Simulation summary

Within DFT (r2SCAN), a (1 0 0) slab of Fe₂Pd₆Ag (#12) (8.1 Å thick film) is found to have a surface energy σ of 1.7 J/m². Within optB88-vdW, a (0 0 1) slab of Nb₂VC₂ (#12) (22.1 Å thick film) (remark: doubtful: it includes the strain energy of another functional's geometry) is found to have a surface energy σ of 2.8 J/m². A (1 1 0) slab of Zr₂Al₃ (#83) (18.7 Å thick film) was studied in DFT (r2SCAN), where its surface energy σ equals 2.2 J/m². A (1 1 0) slab of TaNbGe₄ (#12) (9.4 Å thick film) was studied in r2SCAN+SOC (remark: doubtful: it includes the strain energy of another functional's geometry), where its surface energy σ equals 1.7 J/m². Within optB86b-vdW, a (0001) slab of Mg₆Ir₂Ag (#164) (8.5 Å thick film) (remark: doubtful: it includes the strain energy of another functional's geometry) is found to have a surface energy σ of 1.2 J/m². A (0 1 0) slab of MnOF₂ (#14) (4.9 Å thick film) was studied in SevenNet-0 (machine-learned potential), where its surface energy σ equals 0.4 J/m². A (1 1 0) slab of MnAl (#221) (10.3 Å thick film) was studied in hybrid DFT (HSE06) (remark: doubtful: it includes the strain energy of another functional's geometry), where its surface energy σ equals 1.1 J/m². The (110) surface of Ca2NiCuSn4 (Amm2) (7.8 Å film) was studied in DFT (LDA) (remark: doubtful: it includes the strain energy of another functional's geometry), where its surface energy σ equals 0.9 J/m². Within hybrid DFT (HSE06), the (110) surface of CaHe2ZrF6 (Fm-3m) (6.0 Å film) is found to have a surface energy σ of 0.5 J/m². Within TM, a (1 1 0) slab of HfZrGa₂ (#109) (4.1 Å thick film) (remark: doubtful: it includes the strain energy of another functional's geometry) is found to have a surface energy σ of 2.1 J/m². Within BEEF-vdW, a (1 0 0) slab of Zr₆MoAg (#12) (11.6 Å thick film) (remark: doubtful: it includes the strain energy of another functional's geometry) is found to have a surface energy σ of 1.6 J/m². Within hybrid DFT (HSE06), the (110) surface of Mo5Ag (C2/m) (7.7 Å film) (remark: doubtful: it includes the strain energy of another functional's geometry) is found to have a surface energy σ of 2.8 J/m². A (1 0 0) slab of Ni₃B (#82) (8.3 Å thick film) was studied in hybrid DFT (HSE06) (remark: doubtful: it includes the strain energy of another functional's geometry), where its surface energy σ equals 2.3 J/m². A (1 1 0) slab of CsBr₂ (#139) (10.3 Å thick film) was studied in DFT (r2SCAN), where its surface energy σ equals 0.1 J/m². The (100) surface of Cu2In2Sb (C2/m) (17.2 Å film) was studied in DFT (PBEsol), where its surface energy σ equals 0.6 J/m². Within SevenNet-l3i5+D3(BJ) (machine-learned potential), the (010) surface of CsTlF2 (C2/m) (8.3 Å film) is found to have a surface energy σ of 0.2 J/m². Within DFT (r2SCAN), a (0 1 0) slab of SrAgCrTe₃ (#11) (4.2 Å thick film) is found to have a surface energy σ of 0.4 J/m². A (0 0 1) slab of InSb (#136) (11.6 Å thick film) was studied in PET-OMAD-S (machine-learned potential), where its surface energy σ equals 0.4 J/m². A (0 0 1) slab of La₄GeSb (#11) (8.6 Å thick film) was studied in hybrid DFT (HSE06) (remark: doubtful: it includes the strain energy of another functional's geometry), where its surface energy σ equals 0.9 J/m². The (10-10) surface of Mo2GaC MAX phase (P63/mmc) (13.1 Å film) was studied in PET-MAD-S 1.6 (machine-learned potential), where its surface energy σ equals 2.5 J/m². The (10-10) surface of TaNiGa (P-62m) (10.9 Å film) was studied in HISS (remark: doubtful: it includes the strain energy of another functional's geometry), where its surface energy σ equals 3.0 J/m². Within DFT (r2SCAN), a (0 1 0) slab of RbI₃ (#62) (13.1 Å thick film) is found to have a surface energy σ of 0.1 J/m². Within PET-OMat-S (machine-learned potential), a (0 0 1) slab of Rh₂WO₆ (#136) (18.0 Å thick film) is found to have a surface energy σ of 1.4 J/m². A (0 1 0) slab of K₂HSBr (#11) (14.4 Å thick film) was studied in r2SCAN+D4, where its surface energy σ equals 0.3 J/m².